DFT results

compound; system; functional; remark; electric quadrupole coupling constant C_Q of the O-17 nucleus [MHz]; EFG tensor asymmetry
reduced-density amorphous InGaZnO4 (ρ = 4.75 g cm⁻³); O atom (bonded to 2 Ga and 1 Zn at 1.89 to 1.98 Å), defect-free, quenched sample 2; DFT (r2SCAN); "such values missed their lab check; a learned potential made the glass"; -4.43; 0.82